Calculated properties

crystal	system	theory	remark	result
gas-phase oxidative addition Ir(MeCp) + H2 → IrH2(MeCp)	-	r²SCAN-D4//ωB97X-D3(BJ)	the same calculation in ωB97M-V missed its lab check on transition metals' reaction enthalpies; strong spin-orbit coupling is left out	reaction enthalpy at 298 K -262.5 kJ/mol
H-terminated Si(001)-(2×1)	reaction Ge2H6(g) + H* → GeH3* + GeH4(g) (exchange with a surface group; the molecule's Ge atom gives one of its own H atoms to the leaving group, and takes the surface's) at a surface Ge atom next to Ge, 2.36 nm² simulation cell	r²SCAN+rVV10	-	zero-point correction to the activation barrier (from the adsorbed state) -0.10 eV; zero-point correction to the transition-state energy (relative to the separated reactants) -0.07 eV; zero-point correction to the adsorption energy before reaction 0.03 eV; zero-point correction to the reaction energy (from the separated reactants to the separated products) -0.02 eV